tetragonal LaC2 in I4/mmm, (110) surface, 13.8 Å film; PET-MAD-S 1.6 (machine-learned potential); surface energy per unit area 0.62 J m-2
FeSi in P63/mmc, (10-10) surface, 7.2 Å film; SevenNet-l3i5 (machine-learned potential); surface energy per unit area 1.65 J m-2
BaFe2PAs in I4mm, (100) surface, 7.7 Å film; revPBE (remark: doubtful: it includes the strain energy of another functional's geometry); surface energy per unit area 1.21 J m-2
Au2Cu in P-3m1, No. 164, (0001) face, 6.6 Å film; PBEsol; surface energy per unit area 0.81 J m-2
monoclinic ZrO2 in P21/c, No. 14, (0 1 0) face, 7.9 Å film; LDA (remark: doubtful: it includes the strain energy of another functional's geometry); surface energy per unit area 2.70 J m-2 [expt.: ZrO2 (monoclinic, P21/c): mean surface energy = 1.9 J/m² (surface enthalpy, derived from experimental data)]
orthorhombic NiGe, (0 0 1) face, 11.5 Å film; PBE (remark: doubtful: it includes the strain energy of another functional's geometry); surface energy per unit area 1.43 J m-2
tetragonal scheelite BiVO4, (0 0 1) face, 5.8 Å film; MACE-MPA-0 (machine-learned potential); surface energy per unit area 0.29 J m-2
LuYNi2In in Amm2, (010) surface, 5.7 Å film; MACE-MPA-0 (machine-learned potential); surface energy per unit area 1.19 J m-2
In5P2AsSb2 in Cm, No. 8, (0 1 0) face, 6.5 Å film; r2SCAN+D3(BJ)-ATM (remark: doubtful: it includes the strain energy of another functional's geometry); surface energy per unit area 0.67 J m-2
Hg5Se4Te in I-4m2, (100) surface, 8.8 Å film; LDA (remark: doubtful: it includes the strain energy of another functional's geometry); surface energy per unit area 0.29 J m-2
Sr2PbO4-type Cd2SnO4, (0 1 0) face, 10.0 Å film; MACE-MPA-0 (machine-learned potential); surface energy per unit area 0.80 J m-2
Rb2SnF6 in P-3m1, No. 164, (10-10) face, 10.7 Å film; PW91; surface energy per unit area 0.22 J m-2